Simulation summary

We ran vdW-DF-C09 on Hg3Zn3SeS3Te2 in Cm (remark: doubtful: it includes the strain energy of another functional's geometry) and found that its energy of mixing from Hg3Zn3Se4Te2 and Hg3Zn3S4Te2 in the Cm structure is -0.337 meV/atom.